Calculated properties

When the (10-10) surface of Mn4Co3 (space group R-3) is calculated with r2SCAN meta-GGA, the E_surf is 2.40 J m⁻².
When ordered ZnSnSb₁.₅As₀.₅ (space group C2) is calculated with r²SCAN+rVV10, the ΔH_f is -0.11 eV/atom.
We ran r2SCAN meta-GGA on Sm2O3 (space group C2/m) (remark: 4f moments left out) and found that its magnetic moment is 0.00 Bohr magnetons per atom.
When monoclinic lithium metavanadate is calculated with a fit to the RPA's screening (on r²SCAN's bands), the screening wavenumber is 1.34 Å⁻¹.
We ran r2SCAN meta-GGA on CoNi₄₇Ge₁₆ (space group I4/mmm) and found that its maximum atomic magnetic moment μ_max is 1.39 Bohr magnetons, its net magnetization is 0.00 T, its absolute DOS spin polarization at E_F is 0.00 % and its magnetic energy difference ΔE = E_other − E_FM (lowest-energy other order) is -6 meV per magnetic atom.
When Zr₄₂Ru₁₄O₁₄Se (space group P1) (spin polarisation off) is calculated with r2SCAN meta-GGA, the density is 7.65 g/cm3, the atomisation energy per atom is 6.61 eV/atom and the total DOS at the Fermi energy is 0.501 per eV per atom.
When Cs₂CaBr₄ (space group I4/mmm) is calculated with r²SCAN+rVV10, the calculated band gap is 4.99 eV.
When Pt₁₅B₁₆As (space group Cm) (spin polarisation off) is calculated with r2SCAN meta-GGA, the calculated band gap is 0.00 eV.